Computed values

Calculations on Zn2Pt2Sm [No. 123] with PBEsol (remark: doubtful) yield a density of states within about 0.2 eV of the Fermi energy of 2.402 states/eV per atom.

With r²SCAN, we obtain for Fe2Sc4O [No. 139] an average volume per atom of 17.7 Å³/atom.

Calculations on LiS8 [Cm] (at 1.5 GPa) with r²SCAN yield a density of states within about 0.2 eV of the Fermi energy of 0.195 states/eV per atom.

Calculations on RuSrBa2S6 [No. 87] (pressure: 1.5 GPa) with PBEsol yield a net magnetization of 0.01 μB/atom.

With HSE06+D3(BJ), we obtain for ZrCu2Te3 [No. 11] (remark: doubtful) a calculated bandgap of 0.38 eV.

Calculations on CoVSb [No. 216] (↑↑↓↓ spin order) with PBEsol yield a mean distance to the closest neighbouring atom of 2.488 Å.

With MS-B86bl, we obtain for Zn6Fe [No. 225] ((111)-layered antiferromagnetic order) a calculated bandgap of 0.00 eV.

Calculations on CuAlPt2W2 [No. 11] ((001) in-plane biaxial strain of -3%) with r²SCAN yield an average volume per atom of 14.3 Å³/atom.